Calculated properties

## bare Mo(110), surface Mo atom (bonded to H and 10 Mo; level with the adsorbate-free surface's top heavy atom) beside reacted SiH2 (split into SiH (on Mo) and H (on Mo)), coverage 0.89 per nm²
r²SCAN+rVV10 results
remark: other products may be lower
molybdenum–hydrogen bond length: 1.96 Å
shortest Mo-Mo bond distance: 2.66 Å
largest bond length d(Mo–Mo): 3.17 Å